First-principles data

Within transition-state theory on RPBE//r2SCAN+rVV10, the reaction SiH3Cl(g) → SiH3* + Cl* (dissociative adsorption) at the two atoms of one dimer (bare Si and bare Si) on otherwise H-terminated Si(001)-(2×1) (2.36 nm² cell) (remark: r2SCAN+rVV10 missed its lab check on barriers) is found to have a decadic logarithm of the rate per available site in 1/s, from the gas phase over the barrier, at 1 Torr and 400 °C of -0.6, a decadic logarithm of the rate per available site in 1/s, from the gas phase over the barrier, at 1 Torr and 600 °C of 0.0, a decadic logarithm of the rate per available site in 1/s, from the gas phase over the barrier, at 1 Torr and 800 °C of 0.4 and a decadic logarithm of the rate per available site in 1/s, from the gas phase over the barrier, at 1 Torr and 1000 °C of 0.8.
Within transition-state theory on rev-vdW-DF2//r2SCAN+rVV10, the reaction AsH3(g) → AsH2* + H* (dissociative adsorption) at the two atoms of one dimer (bare Ge and bare Ge) on clean silicon(001)-2×1 with its top two layers of germanium (2.36 nm² cell) (remark: r2SCAN+rVV10 missed its lab check on barriers) is found to have a decadic logarithm of the rate per available site in 1/s, from the gas phase over the barrier, at 1 Torr and 400 °C of 0.9, a decadic logarithm of the rate per available site in 1/s, from the gas phase over the barrier, at 1 Torr and 600 °C of 1.3, a decadic logarithm of the rate per available site in 1/s, from the gas phase over the barrier, at 1 Torr and 800 °C of 1.6, a decadic logarithm of the rate per available site in 1/s, from the gas phase over the barrier, at 1 Torr and 1000 °C of 1.8, a log10(k/s⁻¹) from the adsorbed state at 400 °C of 6.9 and a log10(k/s⁻¹) from the adsorbed state at 600 °C of 8.2.